Calculated properties

According to HSE06 hybrid DFT, a neutral O vacancy (next to 2 Hf and 1 Ti) in TiHf2NbO8 [Cmmm] (24-atom cell, from the pure elements) (remark: doubtful: it includes the strain energy of another functional's geometry) has a formation enthalpy of 7.0 eV.

At the r2SCAN meta-GGA level, a neutral missing Sr atom (v_Sr) in AgSrGe3 [I4mm] (calculated in a cell of 25 atoms) shows an average nearest-neighbor outward relaxation at the defect site of -0.020 Å and a largest atomic shift in the host crystal of 0.056 Å.